According to r²SCAN+rVV10, the V_Cd^0 defect in Cd4BeTe5 (space group I-4, #82) has a ΔM_tot per vacancy of 0.99 Bohr magnetons.
At the r²SCAN+U level, the V_O^0 defect in La2NiO4 (space group P4_2/ncm, #138) shows a ΔM_tot per vacancy of 0.00 Bohr magnetons.
According to r²SCAN+rVV10, the V_Se^0 defect in kesterite Ag2ZnSiSe4 has a ΔM_tot per vacancy of 0.00 Bohr magnetons.
At the r2SCAN level, the V_O^0 defect in double perovskite Sr2AlTaO6 (space group Fm-3m, #225) shows a ΔM_tot per vacancy of 0.00 Bohr magnetons.
At the r2SCAN level, the V_O^0 defect in Ca2GdO3 (space group P-3m1, #164) shows a ΔM_tot per vacancy of 0.38 Bohr magnetons.
According to r2SCAN, the V_S^0 defect in Cu2ZnIn2S5 (space group Cm, #8) has a ΔM_tot per vacancy of 0.00 Bohr magnetons.
According to r2SCAN, the V_Pt^0 defect in Sc5Pt6Cd (space group Immm, #71) has a ΔM_tot per vacancy of 0.00 Bohr magnetons.
According to r2SCAN, the V_N^0 defect in Ti4TaN4 (space group I4/m, #87) has a ΔM_tot per vacancy of 0.00 Bohr magnetons.
According to r2SCAN, a neutral O vacancy in SrLa7Cu4Sn4O24 (space group Pm) has a ΔM_tot per vacancy of 0.00 Bohr magnetons.
At the r2SCAN level, a neutral Ni vacancy in Nd4NiGa18 (space group I4/mmm) (remark: 4f moments left out) shows a ΔM_tot per vacancy of 0.00 Bohr magnetons.
According to r²SCAN+rVV10, the V_Hg^0 defect in HgCd4Te5 (space group R3m, #160) has a ΔM_tot per vacancy of 0.00 Bohr magnetons.
At the HSE06 level, a neutral S vacancy in wurtzite-stannite Cu2CdGeS4 (space group Pmn21) shows a ΔM_tot per vacancy of 0.00 Bohr magnetons.